1. ordered Mg0.5Zn0.5Se (Pna2_1): r2SCAN+rVV10 root mean square displacement (RMSD) of Mg along the crystallographic a axis at 298 K 0.121 angstrom, rms displacement u_rms of Mg along [010] at T = 298 K 0.119 angstrom, rms displacement of Mg along c at 298 K 0.124 angstrom, root mean square displacement (RMSD) of Zn along the crystallographic a axis at 298 K 0.119 angstrom, rms displacement u_rms of Zn along [010] at T = 298 K 0.119 angstrom, rms displacement of Zn along c at 298 K 0.121 angstrom
2. Mg3PtO2(BO3)2 (C2/m): DFT-r2SCAN root mean square displacement (RMSD) of Mg along the crystallographic a axis at 298 K 0.073 angstrom, rms displacement u_rms of Mg along [010] at T = 298 K 0.073 angstrom, rms displacement of Mg along c at 298 K 0.069 angstrom, root mean square displacement (RMSD) of Pt along the crystallographic a axis at 298 K 0.050 angstrom, rms displacement u_rms of Pt along [010] at T = 298 K 0.048 angstrom, rms displacement of Pt along c at 298 K 0.049 angstrom